Simulation summary

O vacancy with added H and OH near the interface of amorphous SiO2 on amorphous InGaZnO4 (model 2), 5.7 Å deep in a-SiO2, measured from interface 1 / hybrid DFT (HSE06) (remark: one site in one model; a lower structure may be missing; not checked against measurements) / binding energy (positive if bound) relative to a free H atom and a free OH radical (charge 0 before and after) 6.89 eV / binding energy (positive if bound) relative to a free H atom and a free OH radical (Fermi level at the VBM of amorphous InGaZnO4) 3.60 eV / binding energy (positive if bound) relative to a free H atom and a free OH radical (Fermi level at mid-gap of amorphous InGaZnO4) 6.23 eV / binding energy (positive if bound) relative to a free H atom and a free OH radical (Fermi level at the CBM of amorphous InGaZnO4) 6.89 eV